First-principles data

| Compound | Symmetry | System | Functional | Remark | Result |
|---|---|---|---|---|---|
| ordered InP₀.₅As₀.₅ | C222, no. 21 | Si_As, biaxial ε_∥ = +1% in (110) ({100} in cubic indices), 1/8 substitution | PBE | doubtful | ΔE_sub 1.5 eV |
| Rb2N2O3SeS2 | Pm | - | PBEsol | - | volume per atom 23 Å3/atom |
| Co₄Pd₃ | - | slab model of the (100) surface, approximately 10 Å thick, {211} in cubic notation | PBEsol | - | total magnetic moment per atom 1.2 Bohr magnetons per atom |
| ZrSnS3Se | P3m1 | Sb substituting for Sn, 1 in 4 | HSE06 | doubtful: the step to a band edge, which was taken from another method's bands, may not hold here | calculated energy gap between occupied and unoccupied states 0.000 eV |
| diamond-cubic Ge(001) slab | Fd3̄m, no. 227 | slab thickness 5.8 Å, H-passivated | PBE | - | calculated lowest direct band-gap energy E_dir 1.713 eV |
| ScInAl₂N₄ | P3m1, no. 156 | neutral Va_N (next to 3 Al and 1 Sc), supercell size: 32 atoms | r²SCAN0 | doubtful | total magnetization of the cell 0.500 μB; largest local spin magnetic moment μ_spin 0.068 μB |
| Bi2SSeTe | R3m | sheet, 3 layers | LDA | doubtful | valence band maximum below the vacuum level 4.9 eV |
| rutile GeO₂(110) slab | P4₂/mnm, no. 136 | film 12.7 angstroms in thickness | PBE | - | average distance from each atom to its closest neighbor 1.865 Å; geometric slab thickness excluding atomic radii 12.15 Å; shortest interatomic distance 1.814 Å |